Na4Sn in No. 87 by r2SCAN meta-GGA → rigidity modulus 8 GPa, modulus of elasticity in tension 20 GPa
CoP2O6 in C2/c by r2SCAN+U → rigidity modulus 38 GPa, modulus of elasticity in tension 97 GPa
Zn3In2Te6 in No. 5 by r2SCAN+rVV10 → rigidity modulus 20 GPa, modulus of elasticity in tension 50 GPa
BaAs2P in No. 12 by r2SCAN+rVV10 → rigidity modulus 25 GPa, modulus of elasticity in tension 62 GPa
Ac2ZnO2 in No. 139 by r2SCAN meta-GGA → rigidity modulus 19 GPa, modulus of elasticity in tension 51 GPa
cubic antiperovskite Mn3CuN by r2SCAN meta-GGA → rigidity modulus 99 GPa, modulus of elasticity in tension 237 GPa
Bi2Sn2Se5 in No. 164 by r2SCAN+rVV10 → rigidity modulus 24 GPa, modulus of elasticity in tension 59 GPa
Cu2FeF9 in No. 164 by r2SCAN+U → rigidity modulus 57 GPa, modulus of elasticity in tension 146 GPa
Ti2TaC in No. 12 by r2SCAN meta-GGA → rigidity modulus 47 GPa, modulus of elasticity in tension 129 GPa
Ca2Cr2O5 in No. 46 by r2SCAN+U → rigidity modulus 66 GPa, modulus of elasticity in tension 171 GPa
HgZn3Se4 in No. 215 by r2SCAN+rVV10 → rigidity modulus 23 GPa, modulus of elasticity in tension 62 GPa
Li2ZnSnSe4 in No. 82 by r2SCAN+rVV10 → rigidity modulus 16 GPa, modulus of elasticity in tension 43 GPa
Li3MgAu2 in No. 164 by r2SCAN meta-GGA → rigidity modulus 17 GPa, modulus of elasticity in tension 46 GPa
OsAs4 in No. 12 by r2SCAN meta-GGA → rigidity modulus 82 GPa, modulus of elasticity in tension 202 GPa
AlTi2O5 in No. 63 by r2SCAN+U → rigidity modulus 83 GPa, modulus of elasticity in tension 219 GPa
Mg3ZnO4 in No. 221 by r2SCAN meta-GGA → rigidity modulus 120 GPa, modulus of elasticity in tension 293.4 GPa
Sr2Zn2Al in Immm by r2SCAN meta-GGA → rigidity modulus 21 GPa, modulus of elasticity in tension 52 GPa
ZnIn2SnN4 in No. 121 by r2SCAN meta-GGA → rigidity modulus 61 GPa, modulus of elasticity in tension 159 GPa
SrLaEuNbO6 in P-1 by r2SCAN meta-GGA → rigidity modulus 55 GPa, modulus of elasticity in tension 145 GPa
Ag2Au3Ga in No. 15 by r2SCAN meta-GGA → rigidity modulus 21 GPa, modulus of elasticity in tension 60 GPa
PrNiZn4 in P-6m2 by r2SCAN meta-GGA → rigidity modulus 46 GPa, modulus of elasticity in tension 119 GPa
KCuO in No. 139 by r2SCAN+U+rVV10 → rigidity modulus 16 GPa, modulus of elasticity in tension 41 GPa
Pb2EuI6 in No. 166 by r2SCAN+rVV10 → rigidity modulus 7 GPa, modulus of elasticity in tension 18 GPa
Mn2Co4GaGe in No. 166 by r2SCAN meta-GGA → rigidity modulus 108 GPa, modulus of elasticity in tension 275 GPa